Formula; Space group; System; Functional; Remark; Result; experiment
calcium magnesium hydride (CaMg3H8); Immm, #71; Ga_Mg defect (site 1 of 2), substituted fraction x = 1/6; r2SCAN; doubtful; calculated widest gap near the Fermi level 2.370 eV; -
perovskite KMgF3; Pm-3m; -; PBE0; -; "calculated widest gap near the Fermi level 10.42 eV; calculated gap between filled and empty levels 10.42 eV"; -
BiYO2Te; I4mm; neutral Bi vacancy, 25-atom cell; r2SCAN+D3(BJ)-ATM; -; "calculated widest gap near the Fermi level 1.973 eV; calculated gap between filled and empty levels 0.000 eV"; -
GeSi; Cm, #8; -; HSE06@PBE; -; "calculated widest gap near the Fermi level 1.216 eV; calculated gap between filled and empty levels 1.216 eV"; Si0.5Ge0.5 (alloy, amorphous): optical gap = 1.43 eV (film, hydrogenated a-Si,Ge:H, about 50 at.% Ge, magnetron sputtered, Tauc plot)
AlAsGa3P3; R3m, #160; -; HSE06@PBE; -; "calculated widest gap near the Fermi level 1.962 eV; calculated gap between filled and empty levels 1.962 eV"; -
Cu3PS4; Pmn21; -; PBE; -; "calculated widest gap near the Fermi level 0.916 eV; calculated gap between filled and empty levels 0.916 eV"; -
CsGdCdTe3; Cmcm; -; PBEsol; -; "calculated widest gap near the Fermi level 0.714 eV; calculated gap between filled and empty levels 0.714 eV"; -
Ga4SSe3; P3m1, #156; -; HSE06@PBE; -; "calculated widest gap near the Fermi level 1.693 eV; calculated gap between filled and empty levels 1.693 eV"; -